DFT results

Crystal & Symmetry & System & Method & Remark & Result \\
\hline
Co$_{2}$Mn & P$\bar{3}$m1 & +1% uniaxial strain parallel to [1$\bar{1}$00] & MEAM (force field) & - & energy relative to the unstrained structure 0.689 meV atom⁻¹; σ (uniaxial, tension positive) 1.940 GPa \\
1T-hafnium diselenide & P$\bar{3}$m1 & biaxial ε$_{∥}$ = -3%, (0001) plane & r2SCAN+rVV10 & - & energy relative to the unstrained structure 23.04 meV atom⁻¹; avg. in-plane stress (+ = tension) -5.051 GPa \\
YPtBi (yttrium platinum bismuthide) & F$\bar{4}$3m & +2% uniaxial strain parallel to [111] & optB88-vdW & - & energy relative to the unstrained structure 3.336 meV atom⁻¹; σ (uniaxial, tension positive) 2.091 GPa \\
ordered Sc$_{0.8}$In$_{0.2}$N & R$\bar{3}$m & biaxial ε$_{∥}$ = -2%, (0001) plane & MACE-MPA-0 (machine-learned potential) & - & energy relative to the unstrained structure 14.10 meV atom⁻¹; avg. in-plane stress (+ = tension) -9.917 GPa \\
GaIn$_{2}$Li$_{4}$As & R$\bar{3}$m & -0.8% uniaxial strain parallel to [11$\bar{2}$0] & SevenNet-0 (machine-learned potential) & doubtful: it relaxed to a cell whose proportions differ from the given one's by over 8% & energy relative to the unstrained structure -4.803 meV atom⁻¹; σ (uniaxial, tension positive) 1.457 GPa \\
SnLi$_{2}$N$_{2}$ & P$\bar{3}$m1 & +1.5% uniaxial strain parallel to [0001] & PET-OMat-S (machine-learned potential) & - & energy relative to the unstrained structure 1.056 meV atom⁻¹; σ (uniaxial, tension positive) 2.116 GPa \\
Mg2GeO4 & Fd-3m & -1% biaxial strain in the (110) plane & rigid-ion Morse (force field) & - & energy relative to the unstrained structure 2.117 meV atom⁻¹; avg. in-plane stress (+ = tension) -3.303 GPa \\
Zn4GeSiO8 & I-4 & +1.5% uniaxial strain along [001] & SevenNet-l3i5+D3(BJ) (machine-learned potential) & - & energy relative to the unstrained structure 0.610 meV atom⁻¹; σ (uniaxial, tension positive) 1.109 GPa \\
In$_{6}$PAs$_{5}$ & Pm & under +4.5% shear between [001] and [100] & PBE+D4 & - & energy relative to the unstrained structure 3.872 meV atom⁻¹; shear stress 0.979 GPa \\
Ga3AlN4 & P3m1 & -0.5% biaxial strain in the (0001) plane & GFN1-xTB (tight binding) & - & energy relative to the unstrained structure 0.432 meV atom⁻¹; avg. in-plane stress (+ = tension) -1.090 GPa \\
Nb$_{2}$TaP$_{3}$ & Cm & under +4.5% shear between [001] and [010] & PET-OMat-S (machine-learned potential) & - & energy relative to the unstrained structure 18.26 meV atom⁻¹; shear stress 7.971 GPa \\
NaBiH6 & R-3 & -0.75% biaxial strain in the (0001) plane & MACE-MPA-0 (machine-learned potential) & - & energy relative to the unstrained structure 0.074 meV atom⁻¹; avg. in-plane stress (+ = tension) -0.106 GPa \\
SnTiPb$_{2}$O$_{6}$ & Fm$\bar{3}$m & -1% uniaxial strain parallel to [110] & MACE-MPA-0 (machine-learned potential) & - & energy relative to the unstrained structure -0.061 meV atom⁻¹; σ (uniaxial, tension positive) -0.948 GPa \\
NbTiO$_{4}$ & I$\bar{4}$m2 & biaxially strained by +3.6% in the (001) plane, cell otherwise fixed & CHGNet 0.3.0 (machine-learned potential) & - & energy relative to the unstrained structure 30.72 meV atom⁻¹; avg. in-plane stress (+ = tension) 9.921 GPa \\
ordered MgSn$_{0.25}$Ge$_{0.25}$Si$_{0.5}$N$_{2}$ & P1 & +2.25% uniaxial strain parallel to [100] & PET-OMAD-S (machine-learned potential) & - & energy relative to the unstrained structure 3.789 meV atom⁻¹; σ (uniaxial, tension positive) 4.733 GPa \\
ordered HfSnSe$_{0.5}$S$_{3.5}$ & P1 & biaxially strained by +1.5% in the (001) plane, cell otherwise fixed & PET-MAD-S 1.6 (machine-learned potential) & - & energy relative to the unstrained structure 5.421 meV atom⁻¹; avg. in-plane stress (+ = tension) 2.695 GPa \\
ordered Mg$_{0.5}$Zn$_{0.5}$Te & R3m & -0.5% uniaxial strain parallel to [11$\bar{2}$0] & MACE-MPA-0 (machine-learned potential) & - & energy relative to the unstrained structure 0.114 meV atom⁻¹; σ (uniaxial, tension positive) -0.227 GPa \\
TaNbW2Mo2 & Amm2 & +2% uniaxial strain along [010], other dimensions held & PET-OMAD-S (machine-learned potential) & - & energy relative to the unstrained structure 6.509 meV atom⁻¹; σ (uniaxial, tension positive) 6.422 GPa \\
ordered TlCl$_{0.5}$I$_{0.5}$ & Amm2 & -4.5% uniaxial strain parallel to [100] & LDA & - & energy relative to the unstrained structure 2.966 meV atom⁻¹; σ (uniaxial, tension positive) -0.664 GPa \\
ordered Sn$_{0.75}$Si$_{0.25}$ & P3m1 & biaxial ε$_{∥}$ = -2%, (0001) plane & PBE+D3(BJ) & - & energy relative to the unstrained structure 8.538 meV atom⁻¹; avg. in-plane stress (+ = tension) -2.148 GPa \\
Al$_{5}$Co & P2/m & biaxial ε$_{∥}$ = +2%, (001) plane & PET-OMat-S (machine-learned potential) & - & energy relative to the unstrained structure 4.215 meV atom⁻¹; avg. in-plane stress (+ = tension) 2.171 GPa \\
Cu2FeSnSe4 & I-42m & -1.5% uniaxial strain along [110], other dimensions held & MACE-MPA-0 (machine-learned potential) & - & energy relative to the unstrained structure 1.404 meV atom⁻¹; σ (uniaxial, tension positive) -1.288 GPa \\
Hg$_{2}$Cd$_{4}$SeTe$_{5}$ & P3m1 & biaxially strained by +2.4% in the (0001) plane, cell otherwise fixed & Stillinger-Weber (force field) & - & energy relative to the unstrained structure 11.73 meV atom⁻¹; avg. in-plane stress (+ = tension) 2.288 GPa \\
MgSn5O6 & P4mm & +1.2% biaxial strain in the (001) plane & MACE-MPA-0+D3(BJ) (machine-learned potential) & - & energy relative to the unstrained structure 2.189 meV atom⁻¹; avg. in-plane stress (+ = tension) 1.572 GPa \\